Computed values

Formula, Space group, Case, Theory, Result
V4Ba3O13, "C2/c, monoclinic", -, Boltzmann equation in r2SCAN+U, average phonon linewidth-to-frequency ratio at 300 K from the Boltzmann transport equation with r2SCAN+U 11.73 %
Ni34Mn3O40, I4/mmm, -, Boltzmann equation in r2SCAN+U, average phonon linewidth-to-frequency ratio at 300 K from the Boltzmann transport equation with r2SCAN+U 1.46 %
K2CuC2O6, "Fdd2, orthorhombic", -, Boltzmann equation in r2SCAN+U, average phonon linewidth-to-frequency ratio at 300 K from the Boltzmann transport equation with r2SCAN+U 12.2 %
Mn3Cd2O8, "C2/m, monoclinic", temperature: 300, Boltzmann equation in r2SCAN+U, average phonon linewidth-to-frequency ratio at 300 K from the Boltzmann transport equation with r2SCAN+U 1.10 %; off-diagonal share of the phonon thermal conductivity at 300 K in an r2SCAN+U BTE calculation 2.55 %
Cr4Cu3LaO12, "Im-3, cubic", -, Boltzmann equation in r2SCAN+U, average phonon linewidth-to-frequency ratio at 300 K from the Boltzmann transport equation with r2SCAN+U 0.57 %
CrMnMg30O32, "P4/mmm, tetragonal", -, Boltzmann equation in r2SCAN+U, average phonon linewidth-to-frequency ratio at 300 K from the Boltzmann transport equation with r2SCAN+U 1.10 %
LiNiVO4, P4122, temperature: 300, Boltzmann equation in r2SCAN+U, average phonon linewidth-to-frequency ratio at 300 K from the Boltzmann transport equation with r2SCAN+U 2.39 %; off-diagonal share of the phonon thermal conductivity at 300 K in an r2SCAN+U BTE calculation 9.82 %
VCa2O3, "C2/m, monoclinic", temperature: 300, Boltzmann equation in r2SCAN+U, average phonon linewidth-to-frequency ratio at 300 K from the Boltzmann transport equation with r2SCAN+U 0.98 %